formula, space group, method, Bader volume averaged over Sr sites [Å³], Bader volume averaged over Ca sites [Å³], Bader volume averaged over Br sites [Å³]
ordered Sr0.75Ca0.25Br2, R-3m, r²SCAN+rVV10, 19.6, 14.1, 42.4